Simulation summary

| Formula | Symmetry | Case | Theory | Remark | ΔE_B(Cl 2p) relative to Cl_S (q = +1) [eV] | Cl 2p initial-state CLS vs. Cl_S (q = +1) [eV] | Final-state contribution to the Cl 2p core-level shift relative to Cl on the S site in charge state +1 [eV] |
|---|---|---|---|---|---|---|---|
| zincblende zinc(II) sulfide | F-43m | Ag_{Zn}-Cl_{S}, charge 0, atom: Cl with 3 Zn at 2.47 Å and 1 Ag at 2.83 Å, part of the defect | r²SCAN ΔSCF | such values missed their lab check, which had only other elements | -0.56 | -0.59 | 0.03 |